DFT results

Within HSEsol, NaTe (space group R3m, #160) is found to have a calculated smallest direct gap of 0.835 eV.
TiPtCu (space group P$\bar{6}$m2, #187) was studied in r²SCAN, where its resistivity times mean free path, ρλ (in the basal plane) equals 8.129 10⁻¹⁶ Ω m² and its resistivity times mean free path, ρλ (along c) equals 4.655 10⁻¹⁶ Ω m².
Within MACE-MPA-0 (machine-learned potential), Cs$_2$RbNi$_3$H$_9$ (space group R$\bar{3}$m, #166) is found to have a bulk modulus of 32 GPa.
Within GGA-PBEsol, LiHfPtAl (space group F$\bar{4}$3m, #216) (remark: without LO-TO splitting) is found to have a highest zone-center phonon frequency of 417 cm-1.
Within GGA-PBEsol, vacancy-ordered double perovskite Rb2TiCl6 (space group Fm-3m) is found to have a mean electronic relative permittivity of 3.413, a long-wavelength refractive index (mean over directions) of 1.848 and a birefringence (extraordinary less ordinary index) of 0.000.
SrCo$_2$Ge$_2$ (space group Fmmm, #69) was studied in GGA-PBEsol, where its volume equals 17 Å³/atom.
copper aluminum oxide (space group R$\bar{3}$m, #166) was studied in GGA-PBEsol, where its formation energy equals -1.9 eV/atom.
Y$_3$AgZn$_2$ (space group P$\bar{3}$m1, #164) was studied in HSE, where its lowest optical phonon at the zone centre (negative if imaginary) equals 64.98 cm⁻¹.
Rb$_5$NaSOTe (space group P4mm, #99) was studied in GGA-PBEsol, where its lowest optical phonon at the zone centre (negative if imaginary) equals 34.78 cm⁻¹.
CdZn$_3$O$_4$ (space group P$\bar{4}$m2, #115) was studied in revTPSS, where its volume equals 13 Å³/atom.
La$_6$AsP$_3$Se$_2$ (space group C2, #5) ((100) biaxial strain, ε = +2.4%) was studied in PET-OMat-S (machine-learned potential) (remark: without LO-TO splitting), where its highest zone-center phonon frequency equals 242 cm-1.
Zn2SnSiSb4 (space group I-4) was studied in GGA-PBEsol (remark: doubtful: the gap is so narrow that the bands may be inverted), where its mean electron effective mass equals 0.02 m_e.
B2AsN (space group P-4m2) (at 4 GPa) was studied in PET-OMat-S (machine-learned potential), where its lowest optical phonon at the zone centre (negative if imaginary) equals 302.6 cm⁻¹.
Within GGA-PBEsol, SnGe9 (space group Cm) is found to have a volume of 24 Å³/atom.
Ti7GaN2 (space group Fm-3m) was studied in GGA-PBEsol, where its volume equals 14 Å³/atom.
Within HSE, InGaP$_2$ (space group P3m1, #156) is found to have a calculated smallest direct gap of 1.460 eV. Experimentally, Ga0.5In0.5P (alloy, F-43m) has a band gap of 1.98 eV.